Simulation summary

According to optB88-vdW//rev-vdW-DF2, the reaction Cu(P(CH3)3)(Cp)* → Cu(P(CH3)3)* + (Cp)* on Al-terminated θ-CuAl2(001) precovered with 15.9 Al per nm² (1.83 nm² cell) (remark: the same calculation in rev-vdW-DF2 missed its lab check on clean surfaces' barriers; an adsorbed state may be short-lived; the saddle has no imaginary mode on a rigid slab; the saddle is mainly another motion than the bond's breaking) has an E<sub>a</sub> from the adsorbed reactant of 0.20 eV.
At the r2SCAN level, an In atom (bonded to 5 O; 3.91 Å from the defect) at an O vacancy (charge +2; the missing O was bonded to 1 In and 2 Ga; nearest metals Ga at 1.8 Å, In at 2.1 Å, Ga at 2.6 Å, Ga at 3.2 Å and In at 3.3 Å) in amorphous In-Ga mixed oxide with a molar In-to-Ga ratio of 1:2 (remark: such values missed their lab check, which had only other elements; a learned potential made the glass; includes a lasting rearrangement of the glass) shows a ¹¹⁵In nuclear quadrupole coupling constant (C_Q) of -149 MHz and an electric-field-gradient (EFG) asymmetry η of 0.46.
According to PBEsol on HSE06 geometries, nickel at the titanium position (NiTi) in antiferrodistortive STO (charge -1, spin 1/2, about C1 symmetry, nucleus: Ti with 6 O at 1.89 to 2.04 Å, 3.89 Å from the atom with the most spin) (remark: some of the distortion may be the host's own) has an atomic spin population (Voronoi partitioning) of 0.002 electrons.
According to PBEsol (partly with r2SCAN force constants) + T-matrix and Boltzmann transport, interstitial phosphorus (P<sub>i</sub>) in wurtzite gallium(III) nitride (charge 0, 1 unpaired e⁻, defect conc. 1E20/cm³, temp. 300 K, BTE-RTA) (remark: the same calculation in r2SCAN missed its lab check; leaves out scattering by the defect's spin or reorientation; from a small supercell, whose images affect the defect strongly) has a 50% accumulation frequency of the lattice thermal conductivity of 1.9 THz and a phonon mean free path Λ corresponding to a normalized cumulative thermal conductivity of 50% of 760 nm.
At the RPBE//rev-vdW-DF2 level, TaCl<sub>5</sub> on the Al-terminated (110) surface of Al<sub>3</sub>Ta precovered with 17.2 H/nm² (slab area 1.4 × 10⁻¹⁴ cm² per cell) (remark: the same calculation in rev-vdW-DF2 missed its lab check on clean surfaces; the surface itself rearranges; it may split as it lands; the search may have missed a lower arrangement of the layer; may include a further rebuilding of the surface; it binds differently on the clean surface) shows a shift in adsorption energy vs. the clean surface (positive if weaker) of 0.50 eV.
According to RPBE//r2SCAN+rVV10, the etch step (*Ge)(*Si)(*SiCl)GeCl + Cl(g) → (*Si)(*SiCl)GeCl2 + *Ge• (Cl• breaking the Ge-Ge back bond) on Cl-terminated Si<sub>0.5</sub>Ge<sub>0.5</sub>(100)-(2×1) surface with one Cl per dimer atom (at a site where one Ge atom starts bonded to Cl at 2.16, Si at 2.41, Si at 2.47, Ge at 2.44 Å, 1.22 nm² cell) (remark: r2SCAN+rVV10 missed its lab check on barriers; its electronic state is in doubt; one random arrangement of the alloy; other bonds change too; semilocal DFT tends to lower or remove radicals' barriers; the saddle may be that of another motion; without the halogen atom's spin-orbit coupling) has a saddle-point energy relative to the separated reactants of 0.04 eV.
According to ωB97M-V/SMD//B3LYP-D4 with no outer waters, the aqueous conversion of [Au(C2H4NO2)(OH)(H2O)]⁺ (square planar, singlet, ligand bound by 1 amine N and 1 carboxyl O) to [Au(C2H5NO2)(OH)2(H2O)]⁺ (square planar, singlet, ligand bound by 1 amine N, protonated at carboxyl O) (balanced by liquid water; ligand, in any protonation state: glycinate) (remark: not checked against measurements) has a Gibbs energy change under standard-state conditions at 25 °C of 26.1 kJ mol⁻¹.
According to PBEsol ΔSCF on r2SCAN+rVV10 geometries, a surface Hf atom (bonded to 6 O; 0.8 Å below the adsorbate-free surface's top heavy atom) beside intact adsorbed CO on clean (001) face of HfO<sub>2</sub> in the monoclinic phase (coverage 0.95 × 10¹⁴ cm⁻²) (remark: its lab check passed, but had no case like this; the surface is metastable, as it has a lower form; its calibration, in a metal, may not carry over; a bond of the surface opens; less sure for a transition metal in a compound) has a BE(Hf 4f7/2) relative to E<sub>vac</sub> of the surface prior to adsorption (single-line experimental calibration) of 21.95 eV.